[DFT-PBEsol] FePtPdNi (R3m), (11-20) surface, 5.3 Å film: workfunction = 4.86 eV
[HISS] CrRu3(100) slab (Imm2, no. 44), 5.3 Å thick layer (remark: doubtful: it includes the strain energy of another functional's geometry): E_surf = 3.26 J/m²
[r2SCAN+rVV10] NbSe2IBr (P-1, no. 2), isolated sheet, 1 ML: computed energy band gap = 1.33 eV
[DFT-PBEsol] TiRhPtAu (I-4m2, no. 119): incompressibility = 233 GPa